DFT results

Within PET-OMat-S (machine-learned potential), Ba2SnTe3 in P-3m1 (remark: without LO-TO splitting) is found to have a highest Γ-point phonon frequency of 119 cm-1.

Within PET-OMat-S (machine-learned potential), orthorhombic Co1 Mn6 Ni4 Pt1 in Amm2 (remark: without LO-TO splitting) is found to have a highest Γ-point phonon frequency of 273 cm-1.